When tetragonal Nb1 Ni1 Si1 (I4/mmm) (using the ZrNiSi cell parameters) is calculated with DFT (r2SCAN), the resistivity from phonons at 300 K (in the basal plane) is 48.15 μΩ cm, the resistivity from phonons at 300 K (along c) is 29.47 μΩ cm, the electron-phonon coupling constant λ is 0.348 and the electrons' mean free path at 300 K is 3.836 nm.